DFT results

Q: What does r²SCAN give for rhombohedral Sc$_{3}$RhO$_{6}$ (R$\bar{3}$)?
A: The bulk modulus is 194 GPa.

Task: estimate the r²SCAN+rVV10 result for tetragonal LiNpSb$_{2}$ (P4/nmm).
Answer: density 8.11 g/cm³, energy above competing phases -17 meV/atom, cohesive energy 3.81 eV/atom and states at Fermi level 0.23 per eV per atom